First-principles data

clean (111) surface of copper, reaction HfCp(OMe)3 → Hf(C5H5)(OMe)2* + OMe* (HfCp(OMe)3 = (cyclopentadienyl)trimethoxohafnium) at a full inhibitor layer of acetic acid (bound by AcOH → C2H3O2* + ½ H2; 6.7 per nm²), simulation cell cross-section 1.48 nm² by rev-vdW-DF2//r2SCAN+rVV10 (remark: not checked against measurements; an unconfirmed saddle; the inhibitors move aside, over an unknown barrier) -> transition-state energy (relative to the separated reactants) 1.90 eV, activation barrier (from the adsorbed state) 2.28 eV, shift of the transition-state energy by the inhibitor (inhibited less uninhibited surface, each at its best site) 2.07 eV
clean (110) surface of tungsten, reaction Ru(tmm)(CO)3 → C7H5O3Ru* + H* (by C-H scission; Ru(tmm)(CO)3 = tricarbonyl(trimethylenemethane)ruthenium) at a full inhibitor layer of ethanol (bound by EtOH → C2H5O* + ½ H2; 6.7 per nm²), simulation cell cross-section 1.48 nm² by rev-vdW-DF2//r2SCAN+rVV10 (remark: not checked against measurements; the inhibitors move aside, over an unknown barrier; the top may be a constrained point on the way into the layer) -> transition-state energy (relative to the separated reactants) 2.79 eV, shift of the transition-state energy by the inhibitor (inhibited less uninhibited surface, each at its best site) 7.79 eV
amorphous HfO2 with 6.7 OH per nm², reaction O-H* + ZrCl4 → O-ZrCl3* + HCl at a full inhibitor layer of (dimethylamino)trimethylsilane (bound by SiMe3(NMe2) + H* → SiC3H9* + C2H7N; 2.5 per nm²), less one molecule per cell,, 1.19 nm² cell by r2SCAN+rVV10 (remark: not checked against measurements; one patch of a glass that a learned potential made) -> transition-state energy (relative to the separated reactants) -1.36 eV, activation barrier (from the adsorbed state) 0.88 eV, shift of the transition-state energy by the inhibitor (inhibited less uninhibited surface, each at its best site) 0.31 eV, reaction energy (from the separated reactants to the adsorbed products) -1.67 eV, reaction energy (from the separated reactants to the separated products) -1.36 eV
bare TiN(100) slab, reaction Ru(tmm)(CO)3 → Ru(tmm)(CO)2* + CO* (Ru(tmm)(CO)3 = tricarbonyl(trimethylenemethane)ruthenium) at a full inhibitor layer of benzoic acid (bound by PhCOOH → C7H5O2* + ½ H2; 5.6 per nm²), simulation cell cross-section 1.78 nm² by r2SCAN+rVV10 (remark: not checked against measurements; a surface atom is drawn up, over an unknown barrier; from a constrained structure, not a true saddle) -> transition-state energy (relative to the separated reactants) 6.44 eV, activation barrier (from the adsorbed state) 6.87 eV, shift of the transition-state energy by the inhibitor (inhibited less uninhibited surface, each at its best site) 7.21 eV